Calculated properties

## amorphous SiO2 with 4.1 OH per nm², reaction O-H* + Hf(MeCp)2Me(OMe) → O-Hf(MeCp)2(OMe)* + CH4 (Hf(MeCp)2Me(OMe) = methoxo(methyl)bis(methylcyclopentadienyl)hafnium) at a full inhibitor layer of acetic acid (bound by AcOH + OH* → C2H3O2* + H2O; 3.4 per nm²), 1.45 nm² cell
r²SCAN+rVV10 results
remark: one patch of a glass that a learned potential made; the slab has a lower form
H–C distance of the forming or breaking bond in the activated complex: 1.42 angstrom
Hf–O distance of the forming or breaking bond in the activated complex: 3.49 angstrom
O–H distance of the forming or breaking bond in the activated complex: 1.24 angstrom
Hf–C distance of the forming or breaking bond in the activated complex: 2.51 angstrom

## Si(100)-(2×1) surface with one OH and one H per dimer and all OH groups aligned on one side of the row, reaction Si-H* + Ru(EtCp)2 → Si-Ru(EtCp)* + EtCpH (Ru(EtCp)2 = bis(ethylcyclopentadienyl)ruthenium) at a full inhibitor layer of (dimethylamino)trimethylsilane (bound by SiMe3(NMe2) + H* → SiC3H9* + C2H7N; 3.4 per nm²), less one molecule per cell,, lateral cell area: 1.18 nm²
r²SCAN+rVV10 results
H–C distance of the forming or breaking bond in the activated complex: 1.54 angstrom
Ru–Si distance of the forming or breaking bond in the activated complex: 2.60 angstrom
Si–H distance of the forming or breaking bond in the activated complex: 3.25 angstrom
shortest reacting Ru–C distance at the TS (of 5): 2.09 angstrom
d(Ru–C)_TS, longest of 5 reacting pairs: 2.97 angstrom

## amorphous HfO2 with 6.7 OH/nm², reaction O-H* + Hf(MeCp)2Me(OMe) → O-Hf(MeCp)2(OMe)* + CH4 (Hf(MeCp)2Me(OMe) = methoxo(methyl)bis(methylcyclopentadienyl)hafnium) at a full inhibitor layer of bis(dimethylamino)dimethylsilane (bound by SiMe2(NMe2)2 + H* → SiC4H12N* + C2H7N; 1.7 per nm²), lateral cell area: 1.19 nm²
r²SCAN+rVV10 results
remark: a surface atom is drawn up, over an unknown barrier; an unconfirmed saddle; one patch of a glass that a learned potential made
H–C distance of the forming or breaking bond in the activated complex: 1.44 angstrom
Hf–O distance of the forming or breaking bond in the activated complex: 2.33 angstrom
O–H distance of the forming or breaking bond in the activated complex: 1.18 angstrom
Hf–C distance of the forming or breaking bond in the activated complex: 2.47 angstrom

## amorphous Si3N4 with 4.3 NH2 and 4.3 NH per nm², reaction N-H* + Ru(EtCp)2 → N-Ru(EtCp)* + EtCpH (Ru(EtCp)2 = bis(ethylcyclopentadienyl)ruthenium) at a full inhibitor layer of 1,2,4-triazole (bound by triazole + NH2* → C2H2N3* + NH3; 3.4 per nm²), 1.16 nm² cell
r²SCAN+rVV10 results
remark: one patch of a glass that a learned potential made; the slab has a lower form
H–C distance of the forming or breaking bond in the activated complex: 1.44 angstrom
Ru–N distance of the forming or breaking bond in the activated complex: 2.43 angstrom
N–H distance of the forming or breaking bond in the activated complex: 1.34 angstrom
shortest reacting Ru–C distance at the TS (of 5): 2.41 angstrom
d(Ru–C)_TS, longest of 5 reacting pairs: 3.61 angstrom

## Cu2O(100) with 5.6×10¹⁴ cm⁻² bridging OH (copper native oxide model), reaction O-H* + Ru(tmm)(CO)3 → O-Ru(CO)3(tmm·H)* (Ru(tmm)(CO)3 = tricarbonyl(trimethylenemethane)ruthenium) at a full inhibitor layer of acetic acid (bound by AcOH + OH* → C2H3O2* + H2O; 5.6 per nm²), less one molecule per cell,, lateral cell area: 1.43 nm²
r²SCAN+rVV10 results
remark: other bonds change too
H–C distance of the forming or breaking bond in the activated complex: 1.47 angstrom
Ru–O distance of the forming or breaking bond in the activated complex: 2.78 angstrom
O–H distance of the forming or breaking bond in the activated complex: 1.27 angstrom
Ru–C distance of the forming or breaking bond in the activated complex: 2.33 angstrom